HSE predicts that TiTaCSi (Pmm2) has a calculated bandgap energy of 0.00 eV.
PET-OMAD-S+D3(BJ) (machine-learned potential) gives TiAuIn (F-43m) (ε_biax = +1% in the (001) plane) a strain energy of 2.048 meV atom⁻¹ and an average of the two in-plane principal stresses (tension taken as positive) of 1.676 GPa.
GGA-PBEsol predicts that Ti2MoNi (P4/mmm) has a Θ_D (elastic) of 361.3 K.
rVV10 gives TiTe3 (titanium tritelluride) (Cmcm) a calculated bandgap energy of 0.00 eV.